Simulation summary

PBEsol run on rock-salt InN (#225) finished: mean density of states in a window of roughly ±0.4 eV centred on EF = 0.167 states/eV per atom
r2SCAN run on FeCoPdNi (P4mm), neutral Co-on-Pd antisite, 32-atom cell finished: mean density of states in a window of roughly ±0.4 eV centred on EF = 0.808 states/eV per atom, spin polarization P close to the Fermi level = -66.48 %, M_tot per cell = 49.44 Bohr magnetons, largest atomic spin magnetic moment = 3.037 Bohr magnetons